First-principles data

Compound  Symmetry  Case  Method  Result
Pd₃Te₄  R3̄m, no. 166  -  LDA  electronic DOS in a window of about ±0.2 eV centered on the Fermi energy 0.420 states/eV per atom
Pd₂Sn₂Te₅Se₃  P1, no. 1  -  PBEsol  electronic DOS in a window of about ±0.4 eV centered on the Fermi energy 0.513 states/eV per atom; excess enthalpy over a mechanical mixture of P21/c PdSnSe₄ and P21/c PdSnTe₄ 11.90 meV atom⁻¹
PtS₂Cl₂  C2/m, no. 12  isolated sheet, 1 layer thick  r2SCAN+D3(BJ)  IP 7.07 eV
CdIn₂SnAsP₃  Cm, no. 8  -  PET-OMat-S (machine-learned potential)  bulk modulus B0 54 GPa